| Crystal | System | Functional | Isotropic part of the ¹⁷O hyperfine tensor [MHz] | Axial component of the ¹⁷O hyperfine tensor, (A∥ − A_iso)/2 [MHz] | ¹⁷O NQCC [MHz] | EFG asymmetry (V_xx − V_yy)/V_zz | Integrated spin magnetization in the atom's Voronoi volume [electrons] | net p-electron spin within the atom's projector augmented-wave sphere [electrons] |
|---|---|---|---|---|---|---|---|---|
| monoclinic ZrO2 | Cl substitutional on O paired with a Nb substitutional on Zr, charge 0, spin 1, on the O site with 3 Zr at a mean 2.09 Å, about C1 symmetry, nucleus: O with 1 Nb at 2.11 Å and 3 Zr at 2.14 to 2.26 Å, 2.11 Å from the atom with the most spin | HSE06 | -0.09 | -2.77 | -0.83 | 0.38 | 0.080 | 0.024 |